First-principles data

| Compound | Symmetry | Case | Theory | Voronoi spin population of the atom [electrons] |
|---|---|---|---|---|
| monoclinic HfO2 | P21/c | Zr on Hf's site next to a vacancy of O, charge -1, spin 1/2, on the O site with 4 Hf at a mean 2.20 Å, about C1 symmetry, nucleus: Hf with 6 O at 2.02 to 2.28 Å, 3.28 Å from the atom with the most spin | PBEsol on HSE06 geometries | 0.076 |